Calculated properties

1. gas-phase reaction ZnH(NiPr2) → ZnH + NiPr2: a collision-limit estimate on ωB97M-V//PBE0-D3(BJ) (remark: not checked against measurements; unsure, as CCSD(T) disagrees) log10 of an upper bound on the high-pressure rate constant in s⁻¹ at 200 °C -15.0, log10 of an upper bound on the high-pressure rate constant in s⁻¹ at 300 °C -9.2, log10 of an upper bound on the high-pressure rate constant in s⁻¹ at 400 °C -5.2
2. gas-phase reaction Rh(MeCp)(cod) → Rh(cod) + MeCp, cod: 1,5-cyclooctadiene: a collision-limit estimate on CCSD(T)//PBE0-D3(BJ) (remark: not checked against measurements) log10 of an upper bound on the high-pressure rate constant in s⁻¹ at 200 °C -24.5, log10 of an upper bound on the high-pressure rate constant in s⁻¹ at 300 °C -16.6, log10 of an upper bound on the high-pressure rate constant in s⁻¹ at 400 °C -11.0
3. gas-phase reaction Cu(allyl) → Cu + allyl: a collision-limit estimate on PBE0-D3(BJ) (remark: not checked against measurements) log10 of an upper bound on the high-pressure rate constant in s⁻¹ at 200 °C -2.5, log10 of an upper bound on the high-pressure rate constant in s⁻¹ at 300 °C 0.7, log10 of an upper bound on the high-pressure rate constant in s⁻¹ at 400 °C 2.9
4. the gas-phase reaction Sr(allyl)2 → Sr(allyl) + allyl: a collision-limit estimate on ωB97M(2)//PBE0-D3(BJ) (remark: not checked against measurements) log10 of an upper bound on the high-pressure rate constant in s⁻¹ at 200 °C -6.5, log10 of an upper bound on the high-pressure rate constant in s⁻¹ at 300 °C -2.1, log10 of an upper bound on the high-pressure rate constant in s⁻¹ at 400 °C 1.1
5. the gas-phase reaction Si(NMe2)3(StBu) → Si(NMe2)3 + StBu: a collision-limit estimate on ωB97M-V//PBE0-D3(BJ) (remark: not checked against measurements) log10 of an upper bound on the high-pressure rate constant in s⁻¹ at 200 °C -21.5, log10 of an upper bound on the high-pressure rate constant in s⁻¹ at 300 °C -14.1, log10 of an upper bound on the high-pressure rate constant in s⁻¹ at 400 °C -8.9
6. gas-phase reaction B(tBu)3 → B(tBu)2 + tBu: a collision-limit estimate on PBE0-D3(BJ) (remark: not checked against measurements) log10 of an upper bound on the high-pressure rate constant in s⁻¹ at 200 °C -9.3, log10 of an upper bound on the high-pressure rate constant in s⁻¹ at 300 °C -3.8, log10 of an upper bound on the high-pressure rate constant in s⁻¹ at 400 °C 0.0
7. gas-phase reaction GeH3(SH) → GeH3 + SH: a collision-limit estimate on CCSD(T)//PBE0-D3(BJ) (remark: not checked against measurements) log10 of an upper bound on the high-pressure rate constant in s⁻¹ at 200 °C -18.4, log10 of an upper bound on the high-pressure rate constant in s⁻¹ at 300 °C -12.2, log10 of an upper bound on the high-pressure rate constant in s⁻¹ at 400 °C -7.9
8. gas-phase reaction CoCl2(tmeda) → CoCl(tmeda) + Cl, tmeda: tetramethylethylenediamine: a collision-limit estimate on r2SCAN-D4//PBE0-D3(BJ) (remark: not checked against measurements) log10 of an upper bound on the high-pressure rate constant in s⁻¹ at 200 °C -28.1, log10 of an upper bound on the high-pressure rate constant in s⁻¹ at 300 °C -20.2, log10 of an upper bound on the high-pressure rate constant in s⁻¹ at 400 °C -14.7
9. gas-phase reaction MgCp(NEtMe) → MgCp + NEtMe: a collision-limit estimate on PBE0-D3(BJ) (remark: not checked against measurements) log10 of an upper bound on the high-pressure rate constant in s⁻¹ at 200 °C -11.4, log10 of an upper bound on the high-pressure rate constant in s⁻¹ at 300 °C -6.2, log10 of an upper bound on the high-pressure rate constant in s⁻¹ at 400 °C -2.6
10. gas-phase reaction TiCl4(NMe3) → TiCl4 + NMe3: a collision-limit estimate on r2SCAN-D4//PBE0-D3(BJ) (remark: not checked against measurements; at the collision or kT/h limit) log10 of an upper bound on the high-pressure rate constant in s⁻¹ at 300 °C 13.1, log10 of an upper bound on the high-pressure rate constant in s⁻¹ at 400 °C 13.1
11. gas-phase reaction BiMe2(hmds) → BiMe2 + hmds, hmds: bis(trimethylsilyl)amido: a collision-limit estimate on PBE0-D3(BJ) (remark: not checked against measurements) log10 of an upper bound on the high-pressure rate constant in s⁻¹ at 200 °C -6.0, log10 of an upper bound on the high-pressure rate constant in s⁻¹ at 300 °C -1.4, log10 of an upper bound on the high-pressure rate constant in s⁻¹ at 400 °C 1.9
12. gas-phase reaction SiCl3(OiPr) → SiCl2(OiPr) + Cl: a collision-limit estimate on CCSD(T)//PBE0-D3(BJ) (remark: not checked against measurements) log10 of an upper bound on the high-pressure rate constant in s⁻¹ at 200 °C -33.9, log10 of an upper bound on the high-pressure rate constant in s⁻¹ at 300 °C -24.9, log10 of an upper bound on the high-pressure rate constant in s⁻¹ at 400 °C -18.6
13. gas-phase reaction WOCl4(OMe2) → WOCl4 + Me2O: a collision-limit estimate on PBE0-D3(BJ) (remark: not checked against measurements; at the collision or kT/h limit) log10 of an upper bound on the high-pressure rate constant in s⁻¹ at 400 °C 13.1
14. gas-phase reaction [ZnHMe]2 → 2 ZnHMe: a collision-limit estimate on r2SCAN-D4//PBE0-D3(BJ) (remark: not checked against measurements) log10 of an upper bound on the high-pressure rate constant in s⁻¹ at 200 °C 11.6, log10 of an upper bound on the high-pressure rate constant in s⁻¹ at 300 °C 12.5
15. gas-phase reaction InBr3(PH3) → InBr3 + PH3: a collision-limit estimate on PBE0-D3(BJ) (remark: not checked against measurements) log10 of an upper bound on the high-pressure rate constant in s⁻¹ at 200 °C 9.7, log10 of an upper bound on the high-pressure rate constant in s⁻¹ at 300 °C 11.0, log10 of an upper bound on the high-pressure rate constant in s⁻¹ at 400 °C 11.9
16. gas-phase reaction NbCl4(OtBu) → NbCl4 + OtBu: a collision-limit estimate on ωB97M(2)//PBE0-D3(BJ) (remark: not checked against measurements) log10 of an upper bound on the high-pressure rate constant in s⁻¹ at 200 °C -18.8, log10 of an upper bound on the high-pressure rate constant in s⁻¹ at 300 °C -12.2, log10 of an upper bound on the high-pressure rate constant in s⁻¹ at 400 °C -7.5
17. the gas-phase reaction [LuH3]2 → 2 LuH3: a collision-limit estimate on ωB97M(2)//PBE0-D3(BJ) (remark: not checked against measurements) log10 of an upper bound on the high-pressure rate constant in s⁻¹ at 200 °C -9.8, log10 of an upper bound on the high-pressure rate constant in s⁻¹ at 300 °C -4.7, log10 of an upper bound on the high-pressure rate constant in s⁻¹ at 400 °C -1.2
18. gas-phase reaction V(NH2)4 → V(NH2)3 + NH2: a collision-limit estimate on ωB97M-V//PBE0-D3(BJ) (remark: not checked against measurements) log10 of an upper bound on the high-pressure rate constant in s⁻¹ at 200 °C -14.6, log10 of an upper bound on the high-pressure rate constant in s⁻¹ at 300 °C -8.7, log10 of an upper bound on the high-pressure rate constant in s⁻¹ at 400 °C -4.5
19. gas-phase reaction TaF5(NHMe2) → TaF5 + HNMe2: a collision-limit estimate on r2SCAN-D4//PBE0-D3(BJ) (remark: not checked against measurements) log10 of an upper bound on the high-pressure rate constant in s⁻¹ at 200 °C 3.0, log10 of an upper bound on the high-pressure rate constant in s⁻¹ at 300 °C 5.7, log10 of an upper bound on the high-pressure rate constant in s⁻¹ at 400 °C 7.5
20. the gas-phase reaction BiF3 → BiF2 + F: a collision-limit estimate on PBE0-D3(BJ) (remark: not checked against measurements) log10 of an upper bound on the high-pressure rate constant in s⁻¹ at 200 °C -29.1, log10 of an upper bound on the high-pressure rate constant in s⁻¹ at 300 °C -21.0, log10 of an upper bound on the high-pressure rate constant in s⁻¹ at 400 °C -15.4
21. gas-phase reaction Cu(hfac)2(SMe2) → Cu(hfac)2 + Me2S, hfac: hexafluoroacetylacetonato: a collision-limit estimate on r2SCAN-D4//PBE0-D3(BJ) (remark: not checked against measurements) log10 of an upper bound on the high-pressure rate constant in s⁻¹ at 200 °C 11.7, log10 of an upper bound on the high-pressure rate constant in s⁻¹ at 300 °C 12.8
22. gas-phase reaction ZnCl(SMe) → ZnCl + SMe: a collision-limit estimate on PBE0-D3(BJ) (remark: not checked against measurements) log10 of an upper bound on the high-pressure rate constant in s⁻¹ at 200 °C -16.6, log10 of an upper bound on the high-pressure rate constant in s⁻¹ at 300 °C -10.6, log10 of an upper bound on the high-pressure rate constant in s⁻¹ at 400 °C -6.4
23. gas-phase reaction TiCl3(OEt) → TiCl2(OEt) + Cl: a collision-limit estimate on PBE0-D3(BJ) (remark: not checked against measurements) log10 of an upper bound on the high-pressure rate constant in s⁻¹ at 200 °C -25.1, log10 of an upper bound on the high-pressure rate constant in s⁻¹ at 300 °C -17.7, log10 of an upper bound on the high-pressure rate constant in s⁻¹ at 400 °C -12.5
24. gas-phase reaction YCp2(SH) → YCp2 + SH: a collision-limit estimate on PBE0-D3(BJ) (remark: not checked against measurements) log10 of an upper bound on the high-pressure rate constant in s⁻¹ at 200 °C -27.8, log10 of an upper bound on the high-pressure rate constant in s⁻¹ at 300 °C -19.9, log10 of an upper bound on the high-pressure rate constant in s⁻¹ at 400 °C -14.4
25. gas-phase reaction LiF → Li + F: a collision-limit estimate on r2SCAN-D4//PBE0-D3(BJ) (remark: not checked against measurements) log10 of an upper bound on the high-pressure rate constant in s⁻¹ at 200 °C -46.2, log10 of an upper bound on the high-pressure rate constant in s⁻¹ at 300 °C -35.4, log10 of an upper bound on the high-pressure rate constant in s⁻¹ at 400 °C -27.9
26. gas-phase reaction Ru(acac)2(cod) → Ru(acac)2 + cod, acac: acetylacetonato, cod: 1,5-cyclooctadiene: a collision-limit estimate on PBE0-D3(BJ) (remark: not checked against measurements) log10 of an upper bound on the high-pressure rate constant in s⁻¹ at 200 °C -1.5, log10 of an upper bound on the high-pressure rate constant in s⁻¹ at 300 °C 2.6, log10 of an upper bound on the high-pressure rate constant in s⁻¹ at 400 °C 5.4
27. gas-phase reaction AlMe2(OSiH3) → AlMe2 + OSiH3: a collision-limit estimate on CCSD(T)//PBE0-D3(BJ) (remark: not checked against measurements) log10 of an upper bound on the high-pressure rate constant in s⁻¹ at 200 °C -46.9, log10 of an upper bound on the high-pressure rate constant in s⁻¹ at 300 °C -35.6, log10 of an upper bound on the high-pressure rate constant in s⁻¹ at 400 °C -27.7
28. the gas-phase reaction Si(NHMe)4 → Si(NHMe)3 + NHMe: a collision-limit estimate on ωB97M(2)//PBE0-D3(BJ) (remark: not checked against measurements) log10 of an upper bound on the high-pressure rate constant in s⁻¹ at 200 °C -28.9, log10 of an upper bound on the high-pressure rate constant in s⁻¹ at 300 °C -20.3, log10 of an upper bound on the high-pressure rate constant in s⁻¹ at 400 °C -14.2
29. the gas-phase reaction Bi(OtBu)3 → Bi(OtBu)2 + OtBu: a collision-limit estimate on r2SCAN-D4//PBE0-D3(BJ) (remark: not checked against measurements) log10 of an upper bound on the high-pressure rate constant in s⁻¹ at 200 °C -8.2, log10 of an upper bound on the high-pressure rate constant in s⁻¹ at 300 °C -3.1, log10 of an upper bound on the high-pressure rate constant in s⁻¹ at 400 °C 0.4
30. gas-phase reaction Y(dmae)3 → Y(dmae)2 + dmae, dmae: 2-dimethylaminoethoxo: a collision-limit estimate on r2SCAN-D4//PBE0-D3(BJ) (remark: not checked against measurements; the functionals disagree widely) log10 of an upper bound on the high-pressure rate constant in s⁻¹ at 200 °C -32.4, log10 of an upper bound on the high-pressure rate constant in s⁻¹ at 300 °C -23.0, log10 of an upper bound on the high-pressure rate constant in s⁻¹ at 400 °C -16.4
31. gas-phase reaction TiF4(OMe2) → TiF4 + Me2O: a collision-limit estimate on CCSD(T)//PBE0-D3(BJ) (remark: not checked against measurements) log10 of an upper bound on the high-pressure rate constant in s⁻¹ at 200 °C 9.6, log10 of an upper bound on the high-pressure rate constant in s⁻¹ at 300 °C 11.0, log10 of an upper bound on the high-pressure rate constant in s⁻¹ at 400 °C 11.9
32. gas-phase reaction ReO3(NEtMe) → ReO3 + NEtMe: a collision-limit estimate on r2SCAN-D4//PBE0-D3(BJ) (remark: not checked against measurements) log10 of an upper bound on the high-pressure rate constant in s⁻¹ at 200 °C -19.0, log10 of an upper bound on the high-pressure rate constant in s⁻¹ at 300 °C -12.3, log10 of an upper bound on the high-pressure rate constant in s⁻¹ at 400 °C -7.6